Simulation summary

compound, space group, case, functional, result
LuRhSn, P31m, -, r²SCAN, electronic DOS in a window of about ±0.4 eV centered on the Fermi energy 0.516 states/eV per atom
Mn5Si3, P63/mcm, "Co substituting for Mn (15-fold site), 1 in 20", r²SCAN, electronic DOS in a window of about ±0.4 eV centered on the Fermi energy 0.583 states/eV per atom; near-EF spin polarization 2.46 %; largest on-site spin moment 2.996 μ_B
ordered TaMo0.5W0.5SiC3, Cm, -, AM05, electronic DOS in a window of about ±0.4 eV centered on the Fermi energy 0.422 states/eV per atom
Co2Pt6Ni, Fmmm, "(010) surface, 11.2 Å film", BEEF-vdW, electronic DOS in a window of about ±0.2 eV centered on the Fermi energy 1.048 states/eV per atom; near-EF spin polarization -55.20 %; largest on-site spin moment 2.032 μ_B
EuSnF7, P21, -, GGA-PBEsol, separation of the closest pair of atoms 1.969 Å
ordered In0.2Al0.8Sb, I-4m2, -, r²SCAN, mean atomic volume 30.5 A^3/atom
ZrGe, Cmcm, "neutral Zr vacancy, cell size N_atoms = 24", HSE, electronic DOS in a window of about ±0.4 eV centered on the Fermi energy 0.324 states/eV per atom
Cd3Zn4S3Te4, R3m, -, r²SCAN, calculated largest energy gap near the Fermi level 0.343 eV; calculated energy of the lowest unoccupied state relative to the highest occupied state 0.343 eV